Computed values

Formula, Symmetry, System, Method, Remark, Surface energy [J/m²]
cubic perovskite KPaO3 (210), -, -, r2SCAN, -, 1.15
Ag2CdZn3Ga2S8, P1, (011) surface, r²SCAN+rVV10, -, 0.50
Ti3NbN4 (100), Pm-3m, -, r2SCAN, -, 1.49
MgBe2Te3 (110), Cmc21, -, r²SCAN+rVV10, -, 0.46
Bi4O7 (-112), P-1, -, r²SCAN+rVV10, perhaps lowered by a distortion, 0.83
Cu3Au-type PdCu3 (221), -, -, r2SCAN, -, 1.71
Fe5Al2B, I4/mcm, (112) surface, r2SCAN, -, 1.82
Cu2MgSnTe4 (103), I-4, -, r²SCAN+rVV10, -, 0.55